Calculated properties

Formula	Space group	Case	Method	Remark	Result
B20 RuSi	-	Naᵢ	DD-RSH-CAM	the guest may have taken a host atom's site; this charge state isn't settled	distance from the Na atom to its nearest neighbour, Si (charge -1) 2.34 Å
GeSi3	P-4m2	Na on Si's site, an ordered alloy, on the 2g site with 2 Si + 2 Ge neighbours at a mean 2.38 Å	HSE06 hybrid DFT	-	distance from the Na atom to its nearest neighbour, Si (charge +1) 2.68 Å; displacement of the Na atom from the lattice site (charge +1) 0.73 Å; distance from the Na atom to its nearest neighbour, Si (charge 0) 2.67 Å; displacement of the Na atom from the lattice site (charge 0) 0.74 Å; distance from the Na atom to its nearest neighbour, Si (charge -1) 2.73 Å; displacement of the Na atom from the lattice site (charge -1) 1.03 Å
zinc blende SiC	-	Na_C	HSE06 hybrid DFT	-	distance from the Na atom to its nearest neighbour, Si (charge +3) 2.35 Å; displacement of the Na atom from the lattice site (charge +3) 0.95 Å; distance from the Na atom to its nearest neighbour, Si (charge +2) 2.31 Å; displacement of the Na atom from the lattice site (charge +2) 0.93 Å; distance from the Na atom to its nearest neighbour, Si (charge +1) 2.35 Å; displacement of the Na atom from the lattice site (charge +1) 0.95 Å